Calculated properties

Ba3HfTiSnO9 in P3m1 / r2SCAN (remark: without LO-TO splitting) / highest-frequency Γ mode without LO–TO splitting: 783 1/cm
Al4SnSiS2 in I-4 / r2SCAN / reciprocal of the direction-averaged inverse hole effective mass: 0.413 m₀
Ta2Mn3Si in R-3m / PBEsol / elastic stiffness constant C13: 154.8 GPa / elastic stiffness constant C33: 456.0 GPa / elastic stiffness constant C44: 124.7 GPa / highest spin moment of any atom: 1.013 Bohr magnetons / Hill-averaged Poisson ratio: 0.292 / longitudinal sound velocity v_l (polycrystalline): 5.915 km/s
V2GaC in R3m / HSE06 / mean density of states in a window of roughly ±0.2 eV centred on E_F: 0.398 states/eV per atom / ⟨v_F⟩: 4.307 10⁵ m/s
YHBrI in P63mc, -1% uniaxial strain along [0001] / r2SCAN+D3(BJ) / E_strain: 0.230 meV per atom / tension-positive uniaxial stress: -0.312 GPa
ScGaN2 in P3m1, uniaxial strain ∥ [1-100]: -4.5% / PBEsol (remark: without LO-TO splitting) / highest-frequency Γ mode without LO–TO splitting: 632 1/cm
ZrIn2Ga in P4/mmm / r2SCAN / ρ_0λ within the basal plane: 13.94 10⁻¹⁶ Ω m² / (ρλ)_c: 13.72 10⁻¹⁶ Ω m²
NiAg5 in Cmmm, (001)-plane biaxial strain: +1.5% / MACE-MPA-0 (machine-learned potential) / minimum optical phonon frequency ω_min at the Γ point (imaginary modes negative): 78.45 1/cm
Lu3NbN4 in Cmmm / PBEsol / formation energy from the elements: -1.8 eV atom⁻¹
ZrV2S4Se2 in P-3m1 / rVV10 / mean density of states in a window of roughly ±0.2 eV centred on E_F: 0.427 states/eV per atom / spin polarization P close to the Fermi level: 80.66 % / arithmetic mean of the Voigt and Reuss shear moduli: 22.93 GPa / VRH-averaged elastic modulus E: 57.72 GPa / elastic stiffness constant C11: 112.7 GPa / elastic stiffness constant C12: 34.07 GPa
Hg3STe2 in C2 / PBEsol / reciprocal of the direction-averaged inverse hole effective mass: 0.635 m₀ / arithmetic mean of the Voigt and Reuss shear moduli: 12.70 GPa / VRH-averaged elastic modulus E: 32.11 GPa / Hill-averaged Poisson ratio: 0.264 / longitudinal sound velocity v_l (polycrystalline): 2.124 km/s
In2SnPb in F222 / WC / mean density of states in a window of roughly ±0.4 eV centred on E_F: 0.494 states/eV per atom
Pb5Ge2Si3 in R3m, constrained to the Sn5Ge2Si3 lattice / r2SCAN (remark: doubtful) / mean density of states in a window of roughly ±0.2 eV centred on E_F: 0.280 states/eV per atom
PdAl2 in Fm-3m, +2.25% shear strain between [110] and [001] / rSCAN / theoretical band gap: 0.0 eV
Pb4HgZnTe6 in P3m1 / optB88-vdW (remark: doubtful: it includes the strain energy of another functional's geometry) / formation energy from the elements: -0.2 eV atom⁻¹
Ti3NbPd2 in P4/mmm / r2SCAN / theoretical band gap: 0.0 eV
Nb3Ru4Ag in I4/mmm / r2SCAN / mean density of states in a window of roughly ±0.2 eV centred on E_F: 0.356 states/eV per atom
Sr2MgSb2 in Cmc2_1 / PBEsol / reciprocal of the direction-averaged inverse hole effective mass: 0.400 m₀ / arithmetic mean of the Voigt and Reuss shear moduli: 19.66 GPa / VRH-averaged elastic modulus E: 49.26 GPa / Hill-averaged Poisson ratio: 0.253 / longitudinal sound velocity v_l (polycrystalline): 3.651 km/s
Ce2O2Te in P-3m1 / TM / formation energy from the elements: -2.9 eV atom⁻¹
CdZn3Te2Se2 in Amm2 / r2SCAN / conduction-band effective mass: 0.11 m₀
Cd2HgTe3 in P3m1 / r2SCAN / lattice constant a: 4.643 angstrom / c: 11.35 angstrom / volumetric mass density: 6.331 g/cm³ / nearest-neighbor distance averaged over all atoms: 2.840 angstrom
Cd2Si2AsN3 in C2 / LDA (remark: doubtful: it includes the strain energy of another functional's geometry) / enthalpy of mixing ΔH_mix from the I-42d end members CdSiAs2 and CdSiN2: 138.0 meV per atom
YScO3 in P63/mmc / BLYP / formation energy from the elements: -3.8 eV atom⁻¹
Ca3In3S3I2Cl in Cm / LAK (remark: doubtful: it includes the strain energy of another functional's geometry) / enthalpy of mixing ΔH_mix from the R3m end members CaInSCl and CaInSI: -0.863 meV per atom